First-principles data

Dy2O3 (Ia-3), interstitial F
functional: HSE06
distance from the F atom to its nearest neighbour, Dy (charge 0): 2.33 Å
distance from the F atom to its nearest neighbour, Dy (charge -1): 2.33 Å